## Bi2Te3, sheet
r²SCAN results
electron affinity: 4.42 eV

## Ga2AlPAs2(11-20) in P3m1, 5.9 Å slab
HSE06@PBE results
electron affinity: 4.73 eV